Ga5Al3N8 (space group P3m1), Hg substituting for Ga (site 2 of 5), 1 in 15 / DFT-PBE / a-axis lattice constant 3.196 Å / length of lattice vector c 20.87 Å / ⟨d⟩ from the doped site to its 4 NNs 2.232 Å / ΔV/V (per-atom volumes) 1.701 %